{"formula": "clean W(110)", "case": "reaction Mo(cht)(CO)3 → Mo(cht)(CO)2* + CO* (Mo(cht)(CO)3 = tricarbonyl(cycloheptatriene)molybdenum), simulation cell cross-section 1.13 nm²", "xc": "RPBE//r2SCAN+rVV10", "remark": "not checked against measurements", "reaction energy to the adsorbed products relative to the separated reactants (annealed surface) [eV]": -3.26}
{"formula": "amorphous In-Ga-Zn oxide (In:Ga:Zn = 2:1:3)", "case": "Zn atom (neighbours O at 1.89, 1.90, 2.02 and 2.02 Å; nearest metal Ga at 2.88 Å; 2.48 Å from the defect) at interstitial H (charge +1; as a hydroxyl; nearest metals Zn at 2.5 Å, Zn at 2.5 Å, In at 2.7 Å, Zn at 2.7 Å and In at 3.0 Å)", "xc": "HSE06 ΔSCF on r2SCAN geometries", "remark": "not checked against measurements; a learned potential made the glass; without the cell's charged background, about 0.2 eV higher per unit of positive charge", "Zn 2p chemical shift in binding energy, referenced to the average of all Zn sites in the defect-free film [eV]": 0.31}
{"formula": "m-HfO₂", "case": "Nb_Hf-Vac_O pair, at the O site with 4 Hf neighbors (average distance 2.20 Å), spin moment 2 μB in the -1 charge state and 1 μB in the -2 charge state", "xc": "HISS", "remark": "such values missed their lab check", "E(q = -1, R_eq of q = -2) − E(q = -1, R_eq of q = -1) [eV]": 0.91, "HR factor, q = -1, starting at the q = -2 geometry": 25, "effective phonon energy ħΩ in charge state -1, along the -1/-2 configuration coordinate [meV]": 29, "E(q = -2, R_eq of q = -1) − E(q = -2, R_eq of q = -2) [eV]": 0.79, "HR factor, q = -2, starting at the q = -1 geometry": 21, "effective phonon energy ħΩ in charge state -2, along the -1/-2 configuration coordinate [meV]": 29}
{"formula": "gaseous MeCN", "case": "name: acetonitrile", "xc": "ωB97X-D3(BJ)", "CH₃ group charge (Hirshfeld) [e]": 0.18, "Hirshfeld charge on the C atom not bonded to H [e]": 0.07, "Hirshfeld atomic charge of N [e]": -0.25}
{"formula": "cleavage of iodine from surface-bound SiHI₃, with SiHI₂ and I both staying adsorbed, on C54-TiSi₂(111) terminated by silicon", "xc": "r2SCAN+rVV10//rev-vdW-DF2", "remark": "not checked against measurements", "reaction energy with each species adsorbed separately [eV]": -1.07}
{"formula": "amorphous indium gallium zinc oxide with an atomic ratio of In:Ga:Zn = 5:1:6", "case": "O atom (bonded to 2 In and 2 Zn at 2.01 to 2.32 Å), sample 2, generated by quenching, no defect introduced", "xc": "HSE06 on r2SCAN geometries", "remark": "such values missed their lab check; a learned potential made the glass", "NQCC C_Q for ¹⁷O [MHz]": 2.03}
{"formula": "fluorinated monoclinic ZrO2(001), with 7.5 bridging F per nm², after adsorbing 5.6 HF per nm²", "case": "1.07 nm² cell", "xc": "HSE06//r2SCAN+rVV10", "remark": "a rebuilt layer, which a real surface needn't reach", "highest occupied energy level in the top half of the slab with respect to vacuum [eV]": -9.02, "LUMO level of the upper half of the slab relative to vacuum [eV]": -3.50}
{"formula": "the gas-phase dissociative ionization e⁻ + NbCl5(CO) → NbCl4(CO)⁺ + Cl + 2 e⁻", "xc": "r2SCAN-D4//ωB97X-D3(BJ)", "remark": "not checked against measurements", "thermodynamic energy threshold E_thr at 0 K [eV]": 10.67}
{"formula": "Si(001)-(2×1):H with rebonded SB steps", "case": "reaction Si3H8(g) + H* → Si2H5* + SiH4(g) (exchange with a surface group; the molecule's Si atom gives one of its own H atoms to the leaving group, and takes the surface's) at a surface Si atom that is rebonded to a step, periodic surface cell, 4.73 nm²", "xc": "ωB97M-V//r2SCAN+rVV10 with a CCSD(T) cluster correction", "remark": "not checked against measurements", "forward reaction barrier from the adsorbed state [eV]": 1.87, "ΔE_TS with reactants at infinite separation as reference [eV]": 1.30, "energy barrier of the reverse surface reaction, from adsorbed products [eV]": 2.11, "maximum uphill energy along the full pathway through desorption, from any state to any later one [eV]": 1.87}
{"formula": "gaseous MoO2Cl(OMe)", "case": "name: chloro(methoxo)dioxomolybdenum", "xc": "ωB97M-V//ωB97X-D3(BJ)", "Mo 4d character of the excess-electron orbital in the relaxed anion [%]": 63, "O 2p character of the excess-electron orbital in the relaxed anion [%]": 20, "Cl 3p character of the excess-electron orbital in the relaxed anion [%]": 8, "share of the attached electron's orbital in the relaxed anion not accounted for by the isolated atoms' occupied shells [%]": 6, "√⟨r²⟩ of the excess-electron orbital at the anion's equilibrium structure [Å]": 1.6}
{"formula": "SrHfO₃ perovskite (1 Ca_Hf + 1 O vacancy per 8 f.u.)", "case": "lowest-energy configuration found, zero stress, space group P1, pseudocubic axes a ≤ b ≤ c, single-domain response at 0 K and constant strain", "xc": "GGA-PBEsol", "remark": "the same calculation in r2SCAN+rVV10 missed its lab check; the cell is polar, so this may be a frozen ferroelectric's response", "smallest principal component of the static permittivity tensor": 26.1, "intermediate principal static dielectric constant": 30.3, "maximum static dielectric eigenvalue ε_max": 40.4}
{"formula": "a-InGaZnO₄", "case": "O atom (bonded to 2 In, 1 Ga and 1 Zn; 3.99 Å from the defect) at an O vacancy holding one H (charge +1; as H on metal; the missing O was bonded to 2 Ga and 1 Zn; nearest metals Zn at 2.2 Å, Ga at 2.2 Å, Ga at 2.4 Å, Zn at 2.8 Å and Ga at 3.2 Å)", "xc": "r²SCAN", "remark": "not checked against measurements; a learned potential made the glass; without the cell's charged background, about 0.2 eV higher per unit of positive charge; with the core hole its sign may differ", "initial-state O 1s core-level shift (CLS) from the mean O binding energy in the defect-free film [eV]": 0.13, "defect-induced initial-state shift in the O 1s binding energy of the same atom [eV]": 0.08}
{"formula": "OH-terminated amorphous Al₂O₃ (7.2 OH nm⁻²)", "case": "inhibitor layer of benzenethiol (bound by PhSH + OH* → C6H5S* + H2O), 0.9 molecules per nm² in a 1.11 nm² surface cell", "xc": "r2SCAN+rVV10", "remark": "one patch of a glass that a learned potential made; the slab has a lower form", "mean d(S-Al) of the bonds to the surface [Å]": 2.38, "mean net Bader charge of the largest adsorbed fragment per molecule [e]": -0.75, "change in surface dipole moment per simulation cell from the uninhibited surface (positive when its positive end faces outward) [e Å]": -0.19}
{"formula": "Ba₂TiO₄", "sg": "Cmcm", "xc": "HSE06 on r2SCAN+rVV10 geometries", "remark": "functionals give different space groups", "calculated band gap E_g [eV]": 3.5}
{"formula": "the gas-phase reaction InCl2(NiPr2) → InCl2(NHiPr) + propene", "xc": "ωB97M-V//PBE0-D3(BJ)", "remark": "not checked against measurements", "reaction enthalpy at 298 K [kJ/mol]": 71.2, "free energy change ΔG for the reaction at 298 K, 1 bar [kJ/mol]": 15, "free energy change ΔG for the reaction at 500 K, 1 bar [kJ/mol]": -25, "free energy change ΔG for the reaction at 700 K, 1 bar [kJ/mol]": -64}
{"formula": "reaction in water with H₂O and P(O)(OH)₂(OB(OH)₂) as reactants and H₃PO₄ and B(OH)₃ as products", "case": "1 M undissociated species in pure water, implicit solvent only", "xc": "LC-ωPBE-D3(BJ)/SMD//B3LYP-D4", "remark": "checked against only a few measurements", "Gibbs free energy of reaction at 25 °C [kJ/mol]": -18.0}
{"formula": "Mo", "sg": "Im3̄m", "case": "one-dimensional strain normal to (110), laterally clamped", "xc": "r²SCAN", "volume change at 1.2% tensile strain [%]": 1.2, "volume change at 3% tensile strain [%]": 3.0, "volume change at 6% tensile strain [%]": 6.0, "volume change at 9% tensile strain [%]": 9.0, "volume change at 12% tensile strain [%]": 12.0, "volume change at 15% tensile strain [%]": 15.0}
{"formula": "amorphous In-Ga oxide (In:Ga = 1:2)", "case": "In atom (bonded to 6 O; 2.59 Å from the defect) at interstitial H (charge +1; as a hydroxyl; nearest metals Ga at 2.5 Å, In at 2.6 Å, In at 2.6 Å, In at 2.9 Å and In at 2.9 Å)", "xc": "r²SCAN", "remark": "such values missed their lab check, which had only other elements; a learned potential made the glass; includes a lasting rearrangement of the glass; the sign means little, as η is near 1", "¹¹⁵In quadrupolar coupling constant C_Q [MHz]": 209, "η_Q": 0.96}
{"formula": "amorphous indium gallium zinc oxide with an atomic ratio of In:Ga:Zn = 1:1:2", "case": "O atom (bonded to 1 Ga and 3 Zn; 3.40 Å from the defect) at interstitial H (charge +1; as a hydroxyl; nearest metals Ga at 2.5 Å, Zn at 2.6 Å, Zn at 2.6 Å, Ga at 2.7 Å and In at 2.7 Å)", "xc": "LAK on r2SCAN geometries", "remark": "such values missed their lab check; a learned potential made the glass", "NQCC C_Q for ¹⁷O [MHz]": -4.39}
{"formula": "gas-phase reaction Zn(SiMe3)2 → Zn(SiMe3) + SiMe3", "xc": "a collision-limit estimate on ωB97M-V//PBE0-D3(BJ)", "remark": "not checked against measurements", "log10 of an upper bound on the high-pressure rate constant in s⁻¹ at 200 °C": -10.3, "log10 of an upper bound on the high-pressure rate constant in s⁻¹ at 300 °C": -5.2, "log10 of an upper bound on the high-pressure rate constant in s⁻¹ at 400 °C": -1.6}
{"formula": "Ru", "sg": "P63/mmc", "case": "triangular 15-atom Ru islands on the (0001) surface, unreconstructed, one layer high on the crystal's own sites, 6×6 cell, one bounded by A steps (square microfacets) and one by B steps (triangular microfacets)", "xc": "r2SCAN+rVV10 on rescaled PBEsol geometries", "remark": "not checked against measurements; includes the corners and the periodic images", "energy difference between A-step and B-step islands (E_A − E_B) [meV]": 1853, "[E(A-step island) − E(B-step island)]/(perimeter in atomic spacings) [meV]": 112.8}
{"formula": "prereaction complex for gas-phase formation of RhH(NH₂)Cl₃ from RhCl₃ and NH₃ by oxidative addition (OA)", "case": "in the singlet electronic state", "xc": "r2SCAN-D4//ωB97X-D3(BJ)", "remark": "not checked against measurements; a ground state's spin is unsure", "enthalpy at 298 K with respect to the infinitely separated reactants [kJ/mol]": -139.3}
{"formula": "Al(OH)₂(H₂O)-SbH₂ cluster model of AlSb at the second transition state of Al–Sb bond hydrolysis by liquid water", "case": "3 further explicit waters, in pure water, hydrolysis; at this point: H transfer", "xc": "B3LYP-D4/C-PCM", "Al(central)–Sb(leaving) bond length [Å]": 4.292, "imaginary frequency (absolute value) [cm^-1]": 1284}
{"formula": "amorphous indium gallium zinc oxide with an atomic ratio of In:Ga:Zn = 1:4:1", "case": "O atom (bonded to 3 Ga; 2.66 Å from the defect) at interstitial H (charge -1; as H on metal; nearest metals Ga at 1.6 Å, Ga at 2.2 Å, Ga at 3.2 Å, Ga at 3.3 Å and In at 3.4 Å)", "xc": "r²SCAN", "remark": "not checked against measurements; a learned potential made the glass; usually not the lowest form at this charge; includes a lasting rearrangement of the glass; without the cell's charged background, about 0.2 eV higher per unit of positive charge; with the core hole its sign may differ", "initial-state O 1s core-level shift (CLS) from the mean O binding energy in the defect-free film [eV]": -0.45, "defect-induced initial-state shift in the O 1s binding energy of the same atom [eV]": 0.09}
{"formula": "GaP", "sg": "F4̄3m", "case": "Mg substituting for Ga at the (110) antiphase boundary, after a lateral shift from the ideal structure, charge state -1", "xc": "r2SCAN (VASP)", "net atomic charge of Mg from Bader analysis, site nearest the fault plane [e]": 1.5, "d_min(Mg–P) at the site closest to the fault plane [Å]": 2.443, "distance of the Mg atom from its nominal position when occupying the site nearest the fault plane [Å]": 0.14, "Bader charge of Mg far from the fault [e]": 1.5, "minimum Mg–P distance far from the fault plane [Å]": 2.457, "off-site shift Δr(Mg) at a site remote from the fault [Å]": 0.00}
{"formula": "dissociative electron capture by gaseous C₂F₃Br to give C₂F₃⁻ and atomic bromine", "case": "parent molecule: bromotrifluoroethylene", "xc": "B2GP-PLYP-D3(BJ)//ωB97X-D3(BJ)", "remark": "not checked against measurements", "thermodynamic energy threshold E_thr at 0 K [eV]": 1.13}
{"formula": "H₂S on AlN(0001) with the top Al atoms 75% NH₂- and 25% NH₃-covered", "case": "coverage 1.00 × 10¹⁴ cm⁻², molecular state", "xc": "r2SCAN+rVV10", "remark": "the slab has an unscreened polarization field", "energy cost of deforming the surface to its adsorbed geometry [eV]": 0.02, "ΔE_def of the adsorbate [eV]": 0.01, "E_int between the deformed adsorbate and surface [eV]": -0.30, "nonlocal dispersion contribution to the adsorption energy [eV]": -0.11, "ΔE_ZPE on adsorption [eV]": 0.05, "maximum harmonic frequency of the adsorbate [cm^-1]": 2699}
{"formula": "a-InGaO (In:Ga = 1:5)", "case": "H atom (neighbours Ga at 2.18 Å (which has 4 O); nearest O at 2.31 and 2.44 Å) with the most spin in its sphere at interstitial H (charge 0; as H on metal; nearest metals Ga at 2.2 Å, In at 2.8 Å, Ga at 2.8 Å, Ga at 3.0 Å and Ga at 3.1 Å)", "xc": "HSE06 on r2SCAN geometries", "remark": "a learned potential made the glass; the structure isn't a minimum in HSE06; this form is never the stable one in HSE06", "site-projected s spin magnetisation (PAW sphere) [electrons]": 0.345}
{"formula": "a-InZnO (In:Zn = 2:1)", "case": "In atom (bonded to 5 O; to 6 O without the defect; 3.79 Å from the defect) at interstitial H (charge -1; as a hydroxyl; nearest metals Zn at 2.5 Å, Zn at 2.6 Å, In at 2.6 Å, In at 2.6 Å and In at 2.8 Å)", "xc": "HSE06 on r2SCAN geometries", "remark": "such values missed their lab check, which had only other elements; a learned potential made the glass; it may ionize in a larger cell; metals trap two of the electrons, and in HSE06 such forms are almost never as stable as charge +1; includes a lasting rearrangement of the glass", "¹¹⁵In quadrupolar coupling constant C_Q [MHz]": 236}
{"formula": "zinc-blende SiGe", "sg": "F-43m", "case": "vacancy of Si next to interstitial H, an ordered alloy, charge 0, spin 1/2, about Cs symmetry, nucleus: Si with 4 Ge at 2.40 to 2.41 Å, 2.4 Å from the atom with the most spin, mean of 2 alike", "xc": "DD-PBE0 on HSE06 geometries", "remark": "the isotropic part lacks core polarization", "Si-29 contact hyperfine constant [MHz]": -7.49, "anisotropic HF interaction constant b for ²⁹Si (defined by A∥ = a + 2b) [MHz]": -3.89}
{"formula": "4H-SiC", "case": "Vac_C-Hᵢ pair, 4H phase, q = +1, C lattice site with 4 C–Si distances of 1.89 Å", "xc": "r²SCAN", "remark": "such values missed their lab check; the frozen core may make Si's shifts 10 to 20% too large", "initial-state ΔE_B(Si 2p), defective minus perfect crystal, for a single atom 1.8 Å from the defect centre (lower signed value of 2 site types there) [eV]": 0.76, "initial-state Si 2p core-level shift (CLS, binding-energy scale) from pristine bulk for one atom in the shell 1.8 Å from the defect center, higher in value of the shell's 2 site classes [eV]": 1.17, "Si 2p binding-energy shift from the defect-free crystal in the initial-state approximation (average of 2 atoms 2.2 Å from the defect center) [eV]": 0.52, "Si 2p binding-energy shift from the defect-free crystal in the initial-state approximation (average of 2 atoms 3.2 Å from the defect center) [eV]": 0.41}
{"formula": "rearranged form of amorphous SiO2 with F", "case": "one impact of a neutral 35 eV Ar atom, normal impact, in-plane distance from the aim point 0.56 Å for F (depth 1.4 Å) and 0.92 Å for Si (depth 2.3 Å), sample at 0 K, depths referenced to the topmost host atom, negative outward", "xc": "r2SCAN molecular dynamics", "remark": "the total energy wasn't well conserved; one trajectory, not a mean; a learned potential made the glass", "instantaneous projectile kinetic energy (t = 37.8 fs) [eV]": 3.53, "instantaneous projectile kinetic energy (t = 53.8 fs) [eV]": 3.20, "instantaneous projectile kinetic energy (t = 122.9 fs) [eV]": 0.77, "instantaneous projectile kinetic energy (t = 211.4 fs) [eV]": 0.93, "instantaneous projectile kinetic energy (t = 327.9 fs) [eV]": 0.32, "instantaneous projectile kinetic energy (t = 453.9 fs) [eV]": 0.36}